DFT results

At the LDA level, La2Cu2P3 (space group P-1) shows a density of states within about 0.4 eV of the Fermi level of 0.165 states/eV per atom.
At the HSE06 level, a neutral N interstitial in ZrCoGa2 (space group Cmcm) (32-atom cell) shows a density of states within about 0.4 eV of the Fermi level of 0.353 states/eV per atom.
At the LAK level, TaW3S2Se6 (space group P3m1) shows a density of states within about 0.4 eV of the Fermi level of 0.184 states/eV per atom.
At the HISS level, Ba2Au5Ag5 (space group Pmmm) shows a density of states within about 0.4 eV of the Fermi level of 0.330 states/eV per atom.
At the r²SCAN+rVV10 level, Y2CrAgC (space group P4/mmm) shows a density of states within about 0.4 eV of the Fermi level of 0.414 states/eV per atom, a spin polarisation near the Fermi level of -4.79 % and a largest spin moment on one atom of 2.466 μB.
According to GFN1-xTB (tight binding), 2H-NbS2 (space group P63/mmc) (remark: doubtful: it relaxed to a cell whose proportions differ from the given one's by over 8%) has a density of states within about 0.4 eV of the Fermi level of 1.018 states/eV per atom.
According to PBEsol, Hf3Zr2C3N2 (space group Cm) (remark: doubtful: the k-mesh, or the interpolation on it, may be too coarse) has a density of states within about 0.4 eV of the Fermi level of 0.222 states/eV per atom.
According to PBEsol, the neutral barium self-interstitial in Ba4ZnAl (space group P4/mmm) (24-atom cell) has a density of states within about 0.4 eV of the Fermi level of 1.047 states/eV per atom.
According to HSE06, a carbon-for-boron substitution in CaInB2O6 (space group R-3) (1 in 8) has a density of states within about 0.4 eV of the Fermi level of 0.300 states/eV per atom.
At the PBEsol level, a neutral Ga-on-Mg antisite in Mg2Ga5 (space group I4/mmm) (28-atom cell) (remark: doubtful) shows a density of states within about 0.4 eV of the Fermi level of 0.284 states/eV per atom.
According to r2SCAN, V substituting for Ti (13-fold site) in Ti4Rh3Co (space group P4/mmm) (1 in 16) has a density of states within about 0.4 eV of the Fermi level of 0.849 states/eV per atom, a spin polarisation near the Fermi level of 11.09 % and a largest spin moment on one atom of 1.633 μB.
According to PBEsol, the neutral palladium self-interstitial in BaPt4Pd8 (space group C2/m) (26-atom cell) has a density of states within about 0.4 eV of the Fermi level of 1.081 states/eV per atom.